Task: estimate the r²SCAN result for Y₂IrPd₃Ga₄ (P-4m2).
Answer: formation energy per atom -0.83 eV/atom

Task: estimate the r²SCAN result for Mg2Pd5Si (Pbam).
Answer: orbital-resolved DOS at E_F for Pd 4d (eV⁻¹ per Pd atom) 0.12 and orbital-resolved DOS at E_F for Si 3p (eV⁻¹ per Si atom) 0.34

Task: estimate the r2SCAN+rVV10 result for Ca₂PbCdCl₈ (P2/m).
Answer: calcium electric field gradient (V_zz) -0.77 ×10²¹ V/m², asymmetry parameter of the electric field gradient at Ca 0.94, magnitude of the Ca quadrupole coupling constant 0.759 MHz, highest zero-field quadrupole resonance frequency of the Ca nuclei 0.147 MHz, lead electric field gradient (V_zz) 7.47 ×10²¹ V/m² and asymmetry parameter of the electric field gradient at Pb 0.63

Task: estimate the r²SCAN result for Sr7W4O19 (C2/m).
Answer: electron band mass 1.50 m₀

Q: What does r²SCAN give for Pd₅InTe (P4/mmm)?
A: The volume-normalized absorption cross section of a small nanosphere in water (400–700 nm) is 19 μm²/μm³ and the volume-normalized absorption cross section of a small nanosphere in water (700–1350 nm) is 3.6 μm²/μm³.

Task: estimate the r²SCAN result for CrCu₄Sn (F-43m).
Answer: imaginary dielectric function ε_2 (interband only) at 0.5 eV 84, imaginary dielectric function ε_2 (interband only) at 0.75 eV 36, imaginary dielectric function ε_2 (interband only) at 1 eV 29, imaginary dielectric function ε_2 (interband only) at 1.25 eV 21, imaginary dielectric function ε_2 (interband only) at 1.5 eV 41 and imaginary dielectric function ε_2 (interband only) at 2 eV 36

Q: What does r²SCAN give for Sr₂PtCuGa₄ (Amm2)?
A: The 44 component of the elastic stiffness tensor in Voigt notation is 18.5 GPa, the 55 component of the elastic stiffness tensor in Voigt notation is 24.8 GPa and the 66 component of the elastic stiffness tensor in Voigt notation is 53.2 GPa.

Task: estimate the r2SCAN+rVV10 result for CsLi₂ErI₆ (R-3) (remark: 4f levels left out).
Answer: energy above the convex hull 30 meV/atom, ρ 4.10 g/cm^3 and formation enthalpy with spin-orbit coupling -1.514 eV/atom

Task: estimate the r²SCAN result for TmZn (Pm-3m).
Answer: number of electrons in occupied 5d states per Tm atom 2.6, thulium 5d band centre (filled states only, Fermi level at zero) -1.96 eV, number of electrons in occupied 3d states per Zn atom 9.9 and zinc 3d band centre (filled states only, Fermi level at zero) -7.29 eV

Q: What does r²SCAN give for Sc3Ir2Ga3 (P-62m)?
A: The electronic density of states at the Fermi level N(E_F) is 0.47 per eV per atom.

Q: What does r2SCAN+rVV10 give for C₉H₉Cl₃ (P-1)?
A: The K_0 is 13 GPa.

Q: What does r²SCAN give for Bi₃O₄At (P4/mmm)?
A: The electron band mass is 0.19 m₀.